DFT results

According to RPBE//rev-vdW-DF2, the elementary step Si2H6* → SiH3SiH2* + H* on the Ni/Si-terminated NiSi(111) surface precovered by 1.9 Me-amd nm⁻² (1.54 nm² cell, Me-amd: N,N'-dimethylacetamidinate) (remark: not checked against measurements; an adsorbed state may be short-lived; the layer rearranges into a higher form than its reference, and a lower one may exist; the search may have missed a lower arrangement of the layer) has a reaction energy with each species adsorbed separately of -1.84 eV.
At the HSE06 ΔSCF on r2SCAN+rVV10 geometries level, a C atom (in CHCuO2; bonded to H, 2 O and Cu) of the adsorbed product of the step O-Cu(hfac)* + HCOOH → O-Cu(O2CH)* + Hhfac (earlier: Cu(hfac)2 binds at O-H and loses hfac as Hhfac) on (101) surface of α-cristobalite SiO2 with a single-silanol density of 4.9 nm⁻² (coverage 0.61 per nm²) (remark: its lab check passed, but had no case like this; the product may have lower forms; less sure, as electrons probably drifted into a level that the hole pulls down) shows a C 1s BE (vs. E_vac of the adsorbate-free surface, one-point calibration to experiment) of 294.80 eV.
According to HSE06, the N_{i}-H_{i} complex in wurtzite GaN (net spin 0 μB at charge +2 and 1 μB at charge +1) (remark: the pair isn't bound at some charges; such barriers missed their lab check, and real ones can be far lower) has a Marcus barrier height for electron trapping at the defect with charge +2 of 1.31 eV, a classical h⁺ capture barrier (CCD curve crossing, q_initial = +1) of 0.19 eV and a ΔE_b for h⁺ capture (Marcus), initial charge state +1 of 0.19 eV.
According to HSE06, Cr on Sn's site in rutile SnO2 (space group P42/mnm) (charge 0, spin 1, about D2h symmetry, nucleus: O with 1 Cr at 1.93 Å and 2 Sn at 2.11 Å, 1.93 Å from the atom with the most spin, mean of 2 alike) has a ¹⁷O HFC principal value A_ii (lowest in magnitude) of -0.03 MHz, a ¹⁷O A-tensor eigenvalue of intermediate magnitude of 4.48 MHz, a ¹⁷O HFC principal value A_ii (greatest in magnitude) of 11.4 MHz and a core-polarization contribution to the ¹⁷O isotropic hyperfine coupling constant of -3.92 MHz.